| compound | space group | system | theory | remark | result |
|---|---|---|---|---|---|
| free monolayer of h-BN | - | recoil ejection of B from the surface, kick 50° from the outward normal at a random open azimuth to the B atom, which has 3 B-N bonds to the surface and is outermost, 4.06 nm² cell at 0 K, one trajectory after a recoil of 20.46 eV | r2SCAN molecular dynamics | - | rise of the B (at 82.53 fs) 3.52 Å |
| ordered Hf0.5Zr0.5O2 | Pc | S_O, polar orthorhombic phase, Hf and Zr in alternate (001) planes, charge +3, spin 1/2, on the O site with 2 Hf and 1 Zr at a mean 2.11 Å, about C1 symmetry, nucleus: O with 1 S at 2.06 Å, 2 Hf at 2.21 to 2.35 Å and 2 Zr at 2.30 to 2.37 Å, 2.06 Å from the atom with the most spin | HSE06 | this charge is never the stable one | isotropic ¹⁷O hyperfine coupling a -91.4 MHz; axial ¹⁷O hyperfine coupling b (A∥ = a + 2b) -49.6 MHz; quadrupole coupling eQVzz/h of ¹⁷O -5.54 MHz; field-gradient asymmetry η 0.22; net spin on the atom (in its Voronoi cell) 0.299 electrons; net s spin on the atom (in its PAW sphere) 0.012 electrons |
| bare hexagonal La2O3(0001) | - | ordered monolayer of the sulfonic acid C6H6O3S (R-SO3H → RSO3* + H*, R = phenyl, H* on a surface anion), 2.99 molecules per nm², 2 per cell | BEEF-vdW on rev-vdW-DF2 geometries | not checked against measurements; includes a rearrangement of the surface | reaction energy per molecule (from the uncoated surface and the gas, negative if favourable) -2.48 eV |
| a-InGaZnO4 at a low density of 5.24 g/cm³ | - | In atom (neighbours O at 1.98, 2.06 and 2.09 Å; H at 1.90 Å; nearest metal Zn at 3.31 Å; 1.9 Å from the defect) at an O vacancy holding one H (charge 0; as H on metal; the missing O was bonded to 2 In, 1 Ga and 1 Zn; nearest metals Zn at 1.7 Å, Ga at 1.9 Å, In at 2.3 Å, In at 2.6 Å and In at 3.9 Å) | LAK on r2SCAN geometries | a learned potential made the glass; this form is never the stable one in HSE06 | net s spin on the atom (in its PAW sphere) 0.014 electrons; net p spin on the atom (in its PAW sphere) 0.030 electrons; net d spin on the atom (in its PAW sphere) 0.006 electrons |